Simulation summary

TaGaO$_{4}$ in #60, (010) face, 5.8 Å film by DFT-r2SCAN => electron affinity (EA) 3.51 eV
NiRhYB$_{2}$C in #119, (100) face, 5.4 Å film by DFT-HSE06 (remark: doubtful: it includes the strain energy of another functional's geometry) => surface energy 2.34 J/m2
SnPd$_{5}$Si in #123, Al$_{\mathrm{Si}}$ defect, 1 in 4 by r²SCAN+SOC (remark: doubtful: it includes the strain energy of another functional's geometry) => substitutional energy 0.26 eV
Rh$_{2}$Sr in #194, (10$\bar{1}$0) face, 9.3 Å film by r²SCAN+SOC => workfunction 2.52 eV
In$_{6}$Pt$_{4}$Ba in #121, (001) face, 5.0 Å film by DFT-PBEsol => workfunction 4.12 eV
Zr2SSeTe2 in Pm, sheet, 4 layers by optB86b-vdW => density of states within about 0.2 eV of the Fermi energy 0.189 states/eV per atom
Al$_{2}$GaAs$_{3}$ in #6, neutral V$_{\mathrm{Ga}}$ defect (site 1 of 2), 24-atom cell, from the pure elements by PET-OMat-S (machine-learned potential) => E$_{f}$ 3.41 eV
Co$_{3}$Mn$_{2}$Ge in #164, (10$\bar{1}$0) face, 6.9 Å film by DFT-PBEsol => density of states within about 0.2 eV of the Fermi energy 0.915 states/eV per atom, spin polarization P close to the Fermi level 23.13 %, maximum site-projected spin moment 3.549 μ_B
PdLiRbF$_{6}$ in #149 by WC => shear modulus (VRH average) 12.00 GPa, aggregate Young's modulus Y (VRH) 31.67 GPa, C$_{11}$ 45.59 GPa, C$_{12}$ 21.49 GPa, C$_{13}$ 20.83 GPa
AgTi$_{3}$ in #129 by DFT-r2SCAN => density of states within about 0.2 eV of the Fermi energy 1.095 states/eV per atom
AgNiMg$_{2}$ in #123 by DFT-r2SCAN => a-axis length 3.079 Å, unit cell dimension c 6.695 Å
rocksalt USb by PBEsol+SOC => total magnetic moment per atom 1.07 μB/atom